[r²SCAN+rVV10, for the best-conducting or the mean polarisation] GeHgSe (No. 67) (remark: above a zero of ε1 at 0.93 eV that is too damped to count): energy ħω_pl of the lowest plasma resonance (highest-conductivity or mean polarisation) = 7.26 eV
[PBEsol, for the best-conducting or the mean polarisation] ScTi2O5 (C2/c), wavelength: 633, thickness: 10: energy ħω_pl of the lowest plasma resonance (highest-conductivity or mean polarisation) = 1.31 eV
[r²SCAN+rVV10, for the best-conducting or the mean polarisation] Sc2BiAs (P63/mmc) (remark: above a zero of ε1 at 0.55 eV that is too damped to count): energy ħω_pl of the lowest plasma resonance (highest-conductivity or mean polarisation) = 16.32 eV
[r²SCAN, for the best-conducting or the mean polarisation] 2H-NbSe2 (remark: above a zero of ε1 at 0.90 eV that is too damped to count): energy ħω_pl of the lowest plasma resonance (highest-conductivity or mean polarisation) = 20.77 eV
[r²SCAN, for the best-conducting or the mean polarisation] CuNi7 (No. 225): energy ħω_pl of the lowest plasma resonance (highest-conductivity or mean polarisation) = 5.00 eV
[r²SCAN, for the best-conducting or the mean polarisation] Ca2Ni7 (No. 166): energy ħω_pl of the lowest plasma resonance (highest-conductivity or mean polarisation) = 9.30 eV
[r²SCAN, for the best-conducting or the mean polarisation] CO2Ti3 (No. 70) (remark: above a zero of ε1 at 3.47 eV that is too damped to count): energy ħω_pl of the lowest plasma resonance (highest-conductivity or mean polarisation) = 11.50 eV
[r²SCAN, for the best-conducting or the mean polarisation] Cu4Sc3Si4 (No. 71) (remark: above a zero of ε1 at 1.13 eV that is too damped to count): energy ħω_pl of the lowest plasma resonance (highest-conductivity or mean polarisation) = 16.69 eV
[r²SCAN, for the best-conducting or the mean polarisation] BaNi2Cu3 (Cmcm) (remark: above a zero of ε1 at 0.99 eV that is too damped to count): energy ħω_pl of the lowest plasma resonance (highest-conductivity or mean polarisation) = 9.19 eV
[r²SCAN+rVV10, for the best-conducting or the mean polarisation] Ba2InPb (Amm2) (remark: above a zero of ε1 at 0.67 eV that is too damped to count): energy ħω_pl of the lowest plasma resonance (highest-conductivity or mean polarisation) = 9.60 eV
[r²SCAN, for the best-conducting or the mean polarisation] NiP3W2 (No. 12) (remark: above a zero of ε1 at 1.66 eV that is too damped to count): energy ħω_pl of the lowest plasma resonance (highest-conductivity or mean polarisation) = 23.14 eV
[r²SCAN, for the best-conducting or the mean polarisation] A15 Nb3Si (No. 223) (remark: above a zero of ε1 at 1.03 eV that is too damped to count): energy ħω_pl of the lowest plasma resonance (highest-conductivity or mean polarisation) = 19.97 eV
[r²SCAN, for the best-conducting or the mean polarisation] CaCu2In (Pmma): energy ħω_pl of the lowest plasma resonance (highest-conductivity or mean polarisation) = 11.07 eV
[r²SCAN, for the best-conducting or the mean polarisation] InPu (No. 123) (remark: above a zero of ε1 at 0.33 eV that is too damped to count): energy ħω_pl of the lowest plasma resonance (highest-conductivity or mean polarisation) = 12.36 eV
[r²SCAN, for the best-conducting or the mean polarisation] rock-salt SY: energy ħω_pl of the lowest plasma resonance (highest-conductivity or mean polarisation) = 3.06 eV
[r²SCAN, for the best-conducting or the mean polarisation] Sc4Zn (No. 139) (remark: above a zero of ε1 at 1.84 eV that is too damped to count): energy ħω_pl of the lowest plasma resonance (highest-conductivity or mean polarisation) = 13.10 eV
[r²SCAN+rVV10, for the best-conducting or the mean polarisation] Mo5Ta (No. 12) (remark: above a zero of ε1 at 2.06 eV that is too damped to count): energy ħω_pl of the lowest plasma resonance (highest-conductivity or mean polarisation) = 11.11 eV
[r²SCAN, for the best-conducting or the mean polarisation] CoLa2Sb4 (No. 115) (remark: above a zero of ε1 at 2.56 eV that is too damped to count): energy ħω_pl of the lowest plasma resonance (highest-conductivity or mean polarisation) = 14.24 eV
[r²SCAN, for the best-conducting or the mean polarisation] IrMn3Nb2 (No. 194) (remark: above a zero of ε1 at 2.80 eV that is too damped to count): energy ħω_pl of the lowest plasma resonance (highest-conductivity or mean polarisation) = 18.21 eV
[r²SCAN+rVV10, for the best-conducting or the mean polarisation] HgTe3Y4 (No. 65) (remark: above a zero of ε1 at 1.18 eV that is too damped to count): energy ħω_pl of the lowest plasma resonance (highest-conductivity or mean polarisation) = 15.19 eV
[r²SCAN, for the best-conducting or the mean polarisation] InPtSc (No. 189) (remark: above a zero of ε1 at 1.15 eV that is too damped to count): energy ħω_pl of the lowest plasma resonance (highest-conductivity or mean polarisation) = 11.78 eV
[PBEsol, for the best-conducting or the mean polarisation] GaLa5Te4 (No. 87), wavelength: 633, thickness: 10 (remark: above a zero of ε1 at 0.67 eV that is too damped to count): energy ħω_pl of the lowest plasma resonance (highest-conductivity or mean polarisation) = 10.44 eV
[r²SCAN, for the best-conducting or the mean polarisation] B2HfTa (No. 38) (remark: above a zero of ε1 at 2.42 eV that is too damped to count): energy ħω_pl of the lowest plasma resonance (highest-conductivity or mean polarisation) = 21.89 eV
[r²SCAN, for the best-conducting or the mean polarisation] O3PtSr (No. 221) (remark: above a zero of ε1 at 2.34 eV that is too damped to count): energy ħω_pl of the lowest plasma resonance (highest-conductivity or mean polarisation) = 10.58 eV
[r²SCAN, for the best-conducting or the mean polarisation] CaZn (No. 63) (remark: above a zero of ε1 at 3.92 eV that is too damped to count): energy ħω_pl of the lowest plasma resonance (highest-conductivity or mean polarisation) = 10.62 eV
[r²SCAN, for the best-conducting or the mean polarisation] BiMn2O6 (No. 162) (remark: above a zero of ε1 at 0.48 eV that is too damped to count): energy ħω_pl of the lowest plasma resonance (highest-conductivity or mean polarisation) = 10.13 eV
[r²SCAN, for the best-conducting or the mean polarisation] CoFeHo (No. 74) (remark: above a zero of ε1 at 0.60 eV that is too damped to count): energy ħω_pl of the lowest plasma resonance (highest-conductivity or mean polarisation) = 14.82 eV
[PBEsol, for the best-conducting or the mean polarisation] CaF2-type CoSi2, wavelength: 555, thickness: 200 (remark: above a zero of ε1 at 1.78 eV that is too damped to count): energy ħω_pl of the lowest plasma resonance (highest-conductivity or mean polarisation) = 20.19 eV
[r²SCAN, for the best-conducting or the mean polarisation] Sc2FeAl4Si2 (I4/mmm) (remark: above a zero of ε1 at 0.72 eV that is too damped to count): energy ħω_pl of the lowest plasma resonance (highest-conductivity or mean polarisation) = 16.50 eV
[r²SCAN, for the best-conducting or the mean polarisation] V2SnC MAX phase (P63/mmc) (remark: above a zero of ε1 at 1.63 eV that is too damped to count): energy ħω_pl of the lowest plasma resonance (highest-conductivity or mean polarisation) = 17.48 eV
[r²SCAN+rVV10, for the best-conducting or the mean polarisation] Bi2In2Te5 (No. 164) (remark: above a zero of ε1 at 0.31 eV that is too damped to count): energy ħω_pl of the lowest plasma resonance (highest-conductivity or mean polarisation) = 15.31 eV
[r²SCAN, for the best-conducting or the mean polarisation] C36 MgNi2 (No. 194) (remark: above a zero of ε1 at 3.70 eV that is too damped to count): energy ħω_pl of the lowest plasma resonance (highest-conductivity or mean polarisation) = 11.37 eV